We ran MACE-MPA-0 (machine-learned potential) on monoclinic In4PAs2Sb (space group Pm, No. 6) and found that its S-wave velocity of the polycrystalline material is 1.935 km s⁻¹ and its Debye temperature from elastic constants is 206.9 K.
We ran DFT-PBEsol on rhombohedral MnS (space group R-3m, No. 166) and found that its maximum local spin moment is 4.043 Bohr magnetons. Measurements on MnS (α, Fm-3m) find an ordered moment of 5 μB (for Mn, low temperature, neutron diffraction).